Calculations on SiH3SiH2 adsorbed on Ru/Si-terminated CsCl-type RuSi(110) precovered with 6.2 CO per nm² (0.97 nm² of surface per periodic cell) with rev-vdW-DF2 yield a minimum adsorbate–surface Si–Ru distance of 2.43 Å, a shortest Si_ads–Si_surf distance of 2.76 Å, a minimum adsorbate–surface H–Ru distance of 1.81 Å, a longest Si-H bond length in the adsorbate of 1.66 Å and an intramolecular Si–Si bond length of the adsorbed species of 2.36 Å.
Calculations on SiH3SiH2 on Ru(0001) with 3.1 Me-amd nm⁻² preadsorbed (1.59 nm² cell, Me-amd: N,N'-dimethylacetamidinate) with rev-vdW-DF2 (remark: an adsorbate has partly split) yield a minimum adsorbate–surface Si–Ru distance of 2.30 Å, a minimum adsorbate–surface H–Ru distance of 1.68 Å, a longest Si-H bond length in the adsorbate of 1.86 Å and an intramolecular Si–Si bond length of the adsorbed species of 2.78 Å.